Computed values

polar orthorhombic hafnium oxide [Pca21], Ti-for-Hf substitution (TiHf), total magnetization (μB): 0 for q = 0, 1 for q = -1 | r2SCAN (remark: this method missed its lab check) | transition level above valence band (0/-1): 3.29 eV | transition level below conduction band (0/-1): 1.65 eV